compound; space group; system; functional; remark; result
gas-phase dissociative electron attachment e⁻ + SiCl3(dmp) → SiCl2(dmp) + Cl⁻; -; dmp: 3-dimethylaminopropyl; ωB97M-V//ωB97X-D3(BJ); not checked against measurements; Eth (thermochemical, 0 K) 1.02 eV
gaseous CH3Br; -; name: bromomethane; binary-encounter-Bethe (BEB) theory on Hartree-Fock orbitals with an ωB97M-V threshold; not checked against measurements; "maximum total EI cross section 7.28 Å²; peak position of the electron-impact ionization cross section 65 eV"
Al₇BN₈; Cm; point defect Ga(Al), ordered compound, not a random alloy, Wyckoff site 4b, 4 × N at d_avg = 1.90 Å; r2SCAN; -; "shortest Ga–N bond length, q = +2 1.84 Å; off-center distance of the Ga dopant, charge state +2 0.19 Å; shortest Ga–N bond length, q = +1 1.89 Å; off-center distance of the Ga dopant, charge state +1 0.12 Å; shortest Ga–N bond length, q = 0 1.90 Å; off-center distance of the Ga dopant, charge state 0 0.01 Å"
c-boron nitride; -; point defect Wᵢ; r2SCAN; "the spin is unsure; a lower state may be missing"; "unpaired electron count at charge +3 1; unpaired electron count at charge +2 0.0; unpaired electron count at charge +1 1; unpaired electron count at charge 0 0.0; unpaired electron count at charge -2 0.0; m_loc(W), q = +3, PAW-sphere projection 0.85 μ_B"